{"formula": "ThNI", "sg": "P4/nmm", "case": "I vacancy", "xc": "r²SCAN+rVV10 with HSE06 band edges", "remark": "further charges may be stable", "free-to-bound emission linewidth at 300 K (hole capture in charge state 0) [eV]": 0.41}
{"formula": "ordered Hf0.5Zr0.5O2", "sg": "Pc, monoclinic", "case": "La_Hf–Al_Zr complex, alloy in an ordered configuration", "xc": "DFT-HSE06", "metastable (−2/−1) level relative to the valence band maximum [eV]": 1.21, "metastable (−2/−1) level's depth below the conduction band minimum [eV]": 4.37}